DFT results

Q: What does r²SCAN+rVV10 give for one He atom in 7 at.% F-doped silica glass (SiOF) modeled as Si₃₆F₈O₆₈ (bottleneck of one cell, ring = 7 Si + 7 O, d(bottleneck center–nearest atom) = 2.1 Å in the unperturbed host, guest–host d_min = 2.37 Å for He···O) (remark: the glass is a bond-switching model)?
A: The site-to-site jump distance across the barrier is 5.4 Å, the maximum host-atom displacement between the endpoints of the migration step is 0.1 Å, the single-hop migration barrier from the shallower site (coarser settings) is 0.15 eV and the single-jump E_a from the more stable side (coarser settings) is 0.22 eV.

Task: estimate the r²SCAN+rVV10 result for one Ar atom in hydrogenated amorphous silicon carbonitride (SiCN:H) with 21% H (modelled as Si46N32C26H28) (at one cell's bottleneck, in a ring of 8 Si, 4 C and 4 N atoms, centred 1.57 Å from the nearest atom of the undisturbed glass, closest contact Ar to H 2.12 Å) (remark: the glass is a bond-switching model).
Answer: site-to-site jump distance across the barrier 5.9 Å, maximum host-atom displacement between the endpoints of the migration step 0.9 Å, single-hop migration barrier from the shallower site (coarser settings) 0.25 eV and single-jump E_a from the more stable side (coarser settings) 2.30 eV

Q: What does r²SCAN+rVV10 give for one triplet O2 molecule in densified amorphous SiO2 (at one cell's bottleneck, in a ring of 10 Si and 10 O atoms, centred 1.96 Å from the nearest atom of the undisturbed glass, closest contact O to O 2.38 Å) (remark: the glass is a bond-switching model; the search can miss sites where the gas takes an electron or reacts)?
A: The site-to-site jump distance across the barrier is 6.1 Å, the maximum host-atom displacement between the endpoints of the migration step is 0.3 Å, the single-hop migration barrier from the shallower site (coarser settings) is 0.90 eV and the single-jump E_a from the more stable side (coarser settings) is 1.27 eV.

Q: What does r²SCAN+rVV10 give for one He atom in Si₄₄N₆₂H₂₆ supercell representing amorphous SiN:H with 20 at% H (at the bottleneck of one cell, in a ring of 6 Si and 6 N atoms, centered 1.65 Å from the nearest atom of the unperturbed glass, shortest contact He–H 1.76 Å) (remark: the glass is a bond-switching model)?
A: The site-to-site jump distance across the barrier is 5.5 Å, the maximum host-atom displacement between the endpoints of the migration step is 0.1 Å, the single-hop migration barrier from the shallower site (coarser settings) is 0.93 eV and the single-jump E_a from the more stable side (coarser settings) is 0.99 eV.

Q: What does r²SCAN+rVV10 give for one triplet O2 molecule in H-free a-SiO_xC_y with 9 at.% C (cell composition Si₄₂C₁₀O₆₄) (in the ring of 9 Si and 9 O atoms forming one cell's bottleneck, centred 2.45 Å from the nearest atom of the undisturbed network, closest approach 2.53 Å (O to O)) (remark: the glass is a bond-switching model; the search can miss sites where the gas takes an electron or reacts)?
A: The site-to-site jump distance across the barrier is 5.3 Å, the maximum host-atom displacement between the endpoints of the migration step is 0.0 Å, the single-hop migration barrier from the shallower site (coarser settings) is 0.31 eV and the single-jump E_a from the more stable side (coarser settings) is 0.39 eV.

Task: estimate the r²SCAN+rVV10 result for one Ne atom in amorphous porous organosilicate (SiCOH) with a 2:3 molar ratio of methyl groups to silicon (Si₂₇C₁₈O₄₅H₅₄ structural model) (at one supercell's bottleneck, with a closest Ne–H contact of 2.71 Å and its centre 2.69 Å from the nearest atom of the empty host) (remark: the glass is a bond-switching model; a lower path may be missing; the top is approximate, as no saddle converged).
Answer: site-to-site jump distance across the barrier 0.8 Å, maximum host-atom displacement between the endpoints of the migration step 0.0 Å, single-hop migration barrier from the shallower site (coarser settings) 0.00 eV and single-jump E_a from the more stable side (coarser settings) 0.00 eV

Task: estimate the r²SCAN+rVV10 result for one H2 molecule in hydrogenated amorphous silicon carbide (SiC:H) with 42% H (modelled as Si40C44H60) (at one cell's bottleneck, in a ring of 12 Si and 12 C atoms, centred 1.54 Å from the nearest atom of the undisturbed glass, closest contact H to H 1.50 Å) (remark: the glass is a bond-switching model).
Answer: site-to-site jump distance across the barrier 4.4 Å, maximum host-atom displacement between the endpoints of the migration step 0.3 Å, single-hop migration barrier from the shallower site (coarser settings) 0.64 eV and single-jump E_a from the more stable side (coarser settings) 0.87 eV

Q: What does r²SCAN+rVV10 give for one Ne atom in amorphous HfO₂ network (at one supercell's bottleneck, with a closest Ne–O contact of 2.22 Å and its centre 1.31 Å from the nearest atom of the empty host) (remark: a learned potential made the glass; bonds of the glass change; the gas only turns or shifts at the saddle; a lower path may be missing)?
A: The site-to-site jump distance across the barrier is 0.6 Å, the maximum host-atom displacement between the endpoints of the migration step is 2.3 Å, the single-hop migration barrier from the shallower site (coarser settings) is 0.64 eV and the single-jump E_a from the more stable side (coarser settings) is 0.80 eV.

Task: estimate the r²SCAN+rVV10 result for one NO molecule in Si₃₂P₄O₇₄ supercell representing PSG with Si/P = 8 (bottleneck site of one cell, centred 2.22 Å from the nearest atom of the original gas-free glass, encircled by 12 Si, 1 P and 13 O ring atoms, nearest contact oxygen to oxygen at 2.51 Å) (remark: the glass is a bond-switching model; the search can miss sites where the gas takes an electron or reacts).
Answer: site-to-site jump distance across the barrier 7.5 Å, maximum host-atom displacement between the endpoints of the migration step 0.1 Å, single-hop migration barrier from the shallower site (coarser settings) 0.88 eV and single-jump E_a from the more stable side (coarser settings) 0.91 eV

Task: estimate the r²SCAN+rVV10 result for one He atom in Si₂₈B₆P₄O₇₅ model of BPSG with three B and two P for every 14 Si (bottleneck in one cell, ring of 7 Si + 1 B + 3 P + 11 O, center 2.42 Å from the closest atom of the pristine glass, closest contact d(He–O) = 2.48 Å) (remark: the glass is a bond-switching model).
Answer: site-to-site jump distance across the barrier 4.0 Å, maximum host-atom displacement between the endpoints of the migration step 0.2 Å, single-hop migration barrier from the shallower site (coarser settings) 0.09 eV and single-jump E_a from the more stable side (coarser settings) 0.15 eV

Task: estimate the r²SCAN+rVV10 result for one Ar atom in amorphous Al3O3N (at one cell's bottleneck, in a ring of 6 Al, 2 N and 4 O atoms, centred 0.66 Å from the nearest atom of the undisturbed glass, closest contact Ar to Al 2.27 Å) (remark: a learned potential made the glass; bonds of the glass change).
Answer: site-to-site jump distance across the barrier 4.7 Å, maximum host-atom displacement between the endpoints of the migration step 0.5 Å, single-hop migration barrier from the shallower site (coarser settings) 2.49 eV and single-jump E_a from the more stable side (coarser settings) 3.39 eV

Q: What does r²SCAN+rVV10 give for one H2O molecule in amorphous SiOCN with 11% H (modelled as Si40O40N18C10H14) (at one cell's bottleneck, in a ring of 8 Si, 1 C, 2 N and 5 O atoms, centred 2.09 Å from the nearest atom of the undisturbed glass, closest contact H to O 1.72 Å) (remark: the glass is a bond-switching model; for the intact gas, which may also react with the glass)?
A: The site-to-site jump distance across the barrier is 4.0 Å, the maximum host-atom displacement between the endpoints of the migration step is 0.1 Å, the single-hop migration barrier from the shallower site (coarser settings) is 0.27 eV and the single-jump E_a from the more stable side (coarser settings) is 0.51 eV.